{"compound": "tetragonal lanthanum copper oxysulfide(100) surface", "space_group": "P4/nmm", "system": "3.9 Å thick layer", "method": "r²SCAN", "E_vac − E_VBM [eV]": 4.3}